Simulation summary

1. tetragonal intermetallic Co8Ga [I4/mmm], Ne_i defect: DFT-r2SCAN partial atomic volume of a single added Ne atom 19.4 Å3, Ne-induced change in net cell magnetic moment (one atom added) 1.03 Bohr magnetons
2. tetragonal aluminum germanide (Al8Ge) [I4/mmm], Ne_i defect: DFT-r2SCAN partial atomic volume of a single added Ne atom 42.4 Å3, Ne-induced change in net cell magnetic moment (one atom added) 0.00 Bohr magnetons